Pt2Si (I4/mmm), dilute Ir solute by r2SCAN (remark: it replaces Pt; with a chemical potential of -0.92 eV for the replaced atom) => heat of solution from its element -0.89 eV
Se4 Sn1 Zn2 (1 0 0) surface (I4̄2m), terminated by 2 Se over Zn₂Sn by r2SCAN+rVV10 => surface energy 0.51 J/m²
Cu2 Ge1 Hg1 Se2 Te2 (0 0 1) surface (C2), terminated by a half-occupied layer of Hg over Te by r2SCAN+rVV10 => tensile surface stress averaged over directions 0.3 N/m
alpha-Al₂O₃ (R3̄c), gallium-chlorine pair (GaAl–ClO) by HSE06 => binding energy (positive if they attract) (Cl_O(+1) + Ga_Al(+1) → Cl_O–Ga_Al(+2)) 0.02 eV, binding energy (positive if they attract) (Cl_O(+1) + Ga_Al(0) → Cl_O–Ga_Al(+1)) 0.15 eV
ordered Hg₀.₅Cd₀.₅Se (1 0 1) surface (I4̄2d), terminated by a half-occupied layer of Hg over Se and Cd, from the bulk band edges by r2SCAN+rVV10 => electron affinity 5.76 eV
monoclinic HfO2 (P21/c), S on O's site next to a vacancy of O by HSE06 (remark: S_O–v_O(+8) is lower with its parts further apart; S_O–v_O(+8) has rearranged away from the named sites; S_O–v_O(+8) may not be converged; S_O–v_O(+6) is lower with its parts further apart; S_O–v_O(+6) has rearranged away from the named sites; S_O–v_O(+6) may not be converged; the host may rearrange around S_O–v_O(+6); the host may rearrange around S_O–v_O(+8); a level of S_O–v_O may be missing) => transition level above valence band (+8/+6) 0.61 eV, transition level below conduction band (+8/+6) 5.07 eV
Ag1 Ba1 S3 Sc1 (Pnma), self-trapped hole polaron by r2SCAN (remark: no self-trapped carrier was found) => trapping energy 0.00 eV
Ga1 Ge1 Sr1 (101̄4) surface (P6₃/mmc), terminated by GaGe over GaGe and 4 Sr by r2SCAN => outer atoms move out from slab middle (Ge) -0.18 Å, outer atoms move out from slab middle (Ga) -0.29 Å
In1 Li1 Mo3 O8 (P3m1), antisite indium on the molybdenum sublattice (InMo) by HSE06 (remark: further charges may be stable) => transition level above valence band (+1/0) 1.19 eV, transition level below conduction band (+1/0) 1.50 eV, transition level above valence band (0/-1) 2.03 eV, transition level below conduction band (0/-1) 0.65 eV
Cu3 O2 (0001) surface (R3̄m), terminated by O over 3 Cu by r2SCAN => work function 5.38 eV
In1 N3 Zr4 (P6₃/mmc) by r2SCAN => nearest neighbours (Zr–N) 2.27 Å, nearest neighbours (In–Zr) 3.12 Å
Ba2In2O5 (Pmm2), (010) surface, ending in half a plane of InO2 over Ba by r2SCAN => tensile surface stress averaged over directions 1.8 N/m
SrPtZn (Pnma), (101) surface, ending in Sr over SrPt by r2SCAN => work function 2.39 eV
fluorite-type BaF₂, substitutional strontium on the barium site (SrBa) by r2SCAN with HSE06 band edges => emission width at 300 K (electron capture at charge +1) 1.01 eV
Cu₂CdSiSe₀.₄₁₇S₃.₅₈₃ (Pmn2₁), disordered solid solution by r2SCAN => mean nearest neighbour distances (Cu–Se) 2.43 Å, mean nearest neighbour distances (Cu–S) 2.30 Å, mean nearest neighbour distances (Cd–Se) 2.63 Å, mean nearest neighbour distances (Cd–S) 2.55 Å, mean nearest neighbour distances (Si–Se) 2.28 Å, mean nearest neighbour distances (Si–S) 2.15 Å
AgNi(SO4)2 (R-3), (10-14) surface, ending in O over O and O, from the bulk band edges by HSE06 => ionization potential 8.62 eV
Mn1 Se4 Ti1 (P2/m) by r2SCAN+rVV10 => exfoliation energy 20.7 meV/Å², exfoliation energy 74 meV/atom, layer states at Fermi level 0.27 per eV per atom, layer band overlap 0.44 eV, layer work function 5.47 eV
Ga1 In1 O3 (101̄1) surface (R3̄), terminated by O over Ga, from the bulk band edges by HSE06 => ionization potential 8.95 eV
alpha-Mg₂V₂O₇, self-trapped hole polaron by r2SCAN => trapping energy 0.53 eV, level above valence band 1.36 eV, distortion energy 0.83 eV, hopping barrier 0.21 eV
H10 Mg3 Rb4 (Cmce), substitutional barium on the rubidium site (BaRb), site 8f at 0 0.04 0.36, in equilibrium with the phases into which the crystal would decompose by r2SCAN with HSE06 band edges (remark: further charges may be stable) => formation energy with Fermi level in mid gap -0.44 eV
S2 Tl1 Yb1 (101̄1) surface (R3̄m), terminated by a half-occupied layer of Tl over S by r2SCAN => surface energy 0.54 J/m²
O3 Rh1 Sc1 (0 1 0) surface (P2₁/c), terminated by a half-occupied layer of O over Sc₂O₂, from the bulk band edges by r2SCAN => ionization potential 5.27 eV
Ba2 F1 O3 Sc1 (I4mm), substitutional chromium on the scandium site (CrSc), in the growth that favours it most by r2SCAN with HSE06 band edges => formation energy with Fermi level at valence band top (charge +3) -4.52 eV, formation energy with Fermi level at valence band top (charge +2) -3.68 eV, formation energy with Fermi level at valence band top (charge +1) -2.18 eV, formation energy with Fermi level at valence band top (charge 0) -0.09 eV, formation energy with Fermi level at valence band top (charge -1) 4.33 eV
Ba4Nb2TeO12 (R3m), Fe on Nb's site, site 3a at 0 0 0.29 by HSE06 (remark: further charges may be stable) => transition level above valence band (0/-1) 0.70 eV, transition level below conduction band (0/-1) 3.73 eV, transition level above valence band (-1/-2) 0.74 eV, transition level below conduction band (-1/-2) 3.69 eV, transition level above valence band (-2/-4) 3.07 eV, transition level below conduction band (-2/-4) 1.36 eV
akimotoite (MgSiO₃), vacant magnesium site (VMg) by r2SCAN with HSE06 band edges => unpaired electrons (charge -1) 1, unpaired electrons (charge -2) 0.00
Ag2SnSeS2 (Cmc21), S vacancy, in the growth that favours it most by r2SCAN+rVV10 with HSE06 band edges (remark: further charges may be stable) => formation energy with Fermi level in mid gap 0.84 eV
hafnon (HfSiO₄), boron-aluminum pair (BSi–AlSi) by HSE06 (remark: Al_Si–B_Si can rearrange into a lower defect; shallow levels aren't counted) => lowest stable charge -2 e
O4 Rb2 Ru1 (0 1 0) surface (Pnma), terminated by O over Rb₂RuO₂, from the bulk band edges by HSE06 => ionization potential 5.57 eV
Ag5 Au1 Y6 (0 1 0) surface (Cmmm), terminated by Ag over Y₂Ag by r2SCAN => surface energy 1.09 J/m²
C3H9F6N3O2V2 (P2221), (010) surface, ending in 2 H over HC2 (out of H4C2), half a plane of H, half a plane of N, half a plane of H, 2 N, 3 H (out of H4C2), 2 F, C and 2 F by r2SCAN+U+rVV10 => moment within spheres of topmost atoms (V) 0.73 μB
Mn1 Si2 Zr1 (Pbam), neutral vacant zirconium site (VZr), site 4g at 0.17 0.18 0, Zr-rich by r2SCAN => defect formation energy 3.77 eV
Hf1 S2 (1 1 0) surface (Fd3̄m), terminated by a half-occupied layer of Hf1 S2 over Hf1 S2, from the bulk band edges by HSE06 => ionization potential 6.88 eV